NbKO3 in #99, uniaxial [001] strain of -1.5% by HSE06 -> calculated minimum direct energy gap 3.862 eV
MgAgZn in I4mm by r2SCAN -> formation energy -0.12 eV per atom
HgK2SiSe4 in #121, uniaxial [001] strain of +1.2% by LDA -> E(ε) − E(0) 0.676 meV/atom, uniaxial stress (tension positive) 0.878 GPa
Sn3S2I2 in #12 by Hartree-Fock -> calculated minimum direct energy gap 5.591 eV
PdPtSi4 in #123 by PBEsol (remark: without LO-TO splitting) -> highest phonon wavenumber at q = 0 (without LO–TO splitting) 387 1/cm
NiPtGe2 in #26 by optB88-vdW -> DOS near E_F (about ±0.2 eV) 0.330 states/eV per atom
Al2BeTe4 in #82 by PET-OMat-S (machine-learned potential) -> K_0 34 GPa
Be2Cd2SeTe3 in Amm2 by HISS+SOC -> calculated energy gap 2.00 eV
CrTi2 in #63, P = 8 GPa by HSE06 -> calculated energy gap 0.00 eV
orthorhombic CsPbBr3 in Pnma, +1.6% uniaxial strain along [010] by PBEsol -> E(ε) − E(0) 0.541 meV/atom, uniaxial stress (tension positive) 0.297 GPa
Rb4ClBr3 in #221, uniaxial [110] strain of +2.4% by PBEsol -> volume 39.2 Å³ per atom
HgLiRbTe2 in #119 by PBEsol+D3(BJ) (remark: doubtful: it includes the strain energy of another functional's geometry) -> formation energy -0.73 eV per atom
Rh4S3OCl4 in #156 by rVV10 -> K_0 43 GPa
TiCoZn in Cmcm by r²SCAN+rVV10 -> formation energy -0.26 eV per atom
La3SnO in Pm-3m by PBEsol -> ν_H 0.283, polycrystalline P-wave velocity 4.209 km s⁻¹, transverse acoustic velocity v_T in polycrystalline form 2.316 km s⁻¹, θ_D^el 263.4 K
Cd3HgSe4 in R3m by r2SCAN -> lowest q = 0 optical phonon frequency ν_opt (minus sign if imaginary) 20.65 1/cm
Na2HPS4 in P1 by HSE06 -> calculated minimum direct energy gap 3.571 eV
Co3Mo in #194, cell parameters taken from MoRh3 by PBEsol -> DOS near E_F (about ±0.2 eV) 1.025 states/eV per atom, spin polarization near the Fermi level -4.64 %, maximum site-projected spin moment 0.627 Bohr magnetons
TiSn3Te3S5 in Pm by rVV10 (remark: doubtful: the cell and its end members may not have kept one structure) -> TiSn3S8–TiSn3Te8 mixing energy (P2/m endmembers as reference) 5.534 meV/atom
CdCu2SiSe2Te2 in #5 by r2SCAN -> conduction-band effective mass 0.10 m₀
B2PN in #115 by GFN1-xTB (tight binding) -> directional harmonic mean hole mass ⟨1/m_h*⟩⁻¹ 0.402 m₀, Hill-averaged shear modulus G_H 190.8 GPa, E_Hill 450.6 GPa, elastic stiffness c11 512.4 GPa, elastic stiffness c12 48.35 GPa
InAlNa4I6 in #12 by r2SCAN (remark: doubtful) -> conduction-band effective mass 0.33 m₀
CaAg4P2 in Cmmm by HSE06 -> lowest q = 0 optical phonon frequency ν_opt (minus sign if imaginary) 69.60 1/cm
Cd2Pt2La in #139 by PBEsol -> DOS near E_F (about ±0.2 eV) 0.464 states/eV per atom, Drude plasma energy ħω_p averaged over directions 4.677 eV, ω_p (basal plane) 4.469 eV, Drude plasma frequency for light polarized along c 5.066 eV, orientation-averaged ρλ product 14.74 10⁻¹⁶ Ω m², product of resistivity and electron mean free path in the ab plane 15.96 10⁻¹⁶ Ω m²